{"formula": "orthorhombic O4SnSr2", "sg": "No. 64", "xc": "the Bethe-Salpeter equation (on r2SCAN's bands, from G0W0's gap)", "computed excitation energy of the lowest bright exciton (using the G0W0 quasiparticle gap) [eV]": 5.18}
{"formula": "sinoite (N2OSi2)", "xc": "the Bethe-Salpeter equation (on r2SCAN's bands, from G0W0's gap)", "computed excitation energy of the lowest bright exciton (using the G0W0 quasiparticle gap) [eV]": 7.14}
{"formula": "orthorhombic CsI3Zn", "sg": "No. 36", "case": "gap: G0W0", "xc": "the Bethe-Salpeter equation (on r2SCAN's bands, from G0W0's gap)", "computed excitation energy of the lowest bright exciton (using the G0W0 quasiparticle gap) [eV]": 4.55}
{"formula": "monoclinic AlBa2NdO5", "sg": "No. 4", "xc": "the Bethe-Salpeter equation (on r2SCAN's bands, from G0W0's gap)", "remark": "4f levels left out", "computed excitation energy of the lowest bright exciton (using the G0W0 quasiparticle gap) [eV]": 5.46}
{"formula": "β-KSiH3", "sg": "Pnma", "xc": "the Bethe-Salpeter equation (on r2SCAN's bands, from G0W0's gap)", "computed excitation energy of the lowest bright exciton (using the G0W0 quasiparticle gap) [eV]": 3.65}
{"formula": "tetragonal MgO4SnZn", "sg": "No. 91", "case": "gap: G0W0", "xc": "the Bethe-Salpeter equation (on r2SCAN's bands, from G0W0's gap)", "computed excitation energy of the lowest bright exciton (using the G0W0 quasiparticle gap) [eV]": 4.66}